[TASK on r²SCAN geometries] hydrogen-doped cubic SrTiO3 (space group Pm-3m), 2.08% O-site substitution, 1.0×10²¹ cm⁻³, neutral dopants in a periodic supercell, undoped r2SCAN lattice parameters, without SOC (remark: not checked against measurements): shift on doping of the lowest level into which the valence band edge splits = -0.248 eV, spectral weight of the lowest level into which the valence band edge splits = 16 %, shift on doping of the second-lowest level into which the valence band edge splits = -0.055 eV, spectral weight of the second-lowest level into which the valence band edge splits = 45 %, shift on doping of the third-lowest level into which the valence band edge splits = -0.003 eV, spectral weight of the third-lowest level into which the valence band edge splits = 33 %
[LAK on r²SCAN geometries] bulk BAs (F-43m) in which O substitutes for 6.25% of the As (N_O = 2.3×10²¹ cm⁻³), periodically arranged neutral dopants, cell fixed to the undoped r2SCAN one, site point group mm2, spin-orbit interaction omitted (remark: not checked against measurements; the valence band edge is ill-defined): shift on doping of the lowest level into which the valence band edge splits (majority spin) = -0.402 eV, spectral weight of the lowest level into which the valence band edge splits (majority spin) = 27 %, shift on doping of the second-lowest level into which the valence band edge splits (majority spin) = -0.298 eV, spectral weight of the second-lowest level into which the valence band edge splits (majority spin) = 15 %, shift on doping of the third-lowest level into which the valence band edge splits (majority spin) = 0.233 eV, spectral weight of the third-lowest level into which the valence band edge splits (majority spin) = 22 %
[LAK on r²SCAN geometries] diamond (Fd-3m) with In on 3.12% of the C sites (5.5×10²¹ cm⁻³), periodic array of neutral dopants, at the undoped r2SCAN lattice, no spin-orbit coupling (remark: not checked against measurements; its carriers are neither clearly free nor bound; the valence band edge is ill-defined): shift on doping of the lowest level into which the valence band edge splits = -1.219 eV, spectral weight of the lowest level into which the valence band edge splits = 50 %, shift on doping of the second-lowest level into which the valence band edge splits = 1.598 eV, spectral weight of the second-lowest level into which the valence band edge splits = 39 %
[LAK on r²SCAN+rVV10 geometries] Si-substituted 2H-MoSe2 (P63/mmc, 2.08% of Se replaced, N_Si = 6.7×10²⁰ cm⁻³), ordered uncharged dopants in a bulk layered crystal, r2SCAN+rVV10-optimized lattice of the undoped material, spin-orbit effects ignored (remark: not checked against measurements): shift on doping of the lowest level into which the valence band edge splits = -0.053 eV, spectral weight of the lowest level into which the valence band edge splits = 89 %, shift on doping of the second-lowest level into which the valence band edge splits = 0.872 eV, spectral weight of the second-lowest level into which the valence band edge splits = 9 %